Calculated properties

## Ni₃CoSi₈ in Pm3̄m, Au(Ni) defect, substituted fraction x = 1/6
DFT-PBEsol results
substitutional energy: 2.6 eV

## SnSb₂S₂Te₂, neutral V(Sb) defect (next to 3 S and 3 Te) in a sheet, in-plane strain εxx = εyy = -0.5%, 28 atoms per cell, elemental reference states
optB86b-vdW results
remark: doubtful: it includes the strain energy of another functional's geometry
energy of formation: 1.1 eV